DFT results

| Crystal | System | Theory | Remark | Result |
|---|---|---|---|---|
| α-PbO2-type (TiO2)_16 cell with Ca occupying 1 and Ta occupying 2 of the Ti positions | stress-free C2 structure, lowest-energy arrangement identified | HSE06 on r2SCAN+rVV10 geometries | not checked against measurements; the α-PbO2-type cell's phonons weren't tested | computed energy gap 4.36 eV |
| 5-layer stack of BN in Ab Ca Bc Cb Ba stacking | stacking written from the bottom layer up, anion sites capitalized | optB86b-vdW | not checked against measurements | computed energy gap 4.20 eV |
| monoclinic P21/c Hf0.5Zr0.5O2 co-doped with Ga (3.12%) and Ta (3.12%) on the cation sublattice | σ = 0, single SQS configuration, Hf15Zr15GaTaO64 | HSE06 on r2SCAN+rVV10 geometries | not checked against measurements | computed energy gap (counting any defect levels) 5.20 eV |
| wurtzite Ga0.75Sc0.25N with charge-compensating vacancies on 4.17% of cation sites and 4.17% of N sites | σ = 0, single SQS configuration, Ga34Sc12N46 | HSE06 on r2SCAN+rVV10 geometries | this method missed its lab check | computed energy gap (counting any defect levels) 2.56 eV |